## InGaSe3 in Cc, (010) surface, 6.0 Å film
PET-OMAD-S (machine-learned potential) results
surface energy: 0.31 J/m2

## Ba3SnCl2 in Immm, No. 71, (1 0 0) surface plane, 9.5 Å thin film
MS-B86bl results
remark: doubtful: it includes the strain energy of another functional's geometry
surface energy: 0.42 J/m2

## SrLaSi4 in I-4m2, No. 119, (1 0 0) surface plane, 8.7 Å thin film
HISS+SOC results
remark: doubtful: it includes the strain energy of another functional's geometry
surface energy: 0.99 J/m2

## Rh2In2Sn in P4/mbm, No. 127, (1 0 0) surface plane, 3.5 Å thin film
r2SCAN+SOC results
remark: doubtful: it includes the strain energy of another functional's geometry
surface energy: 1.28 J/m2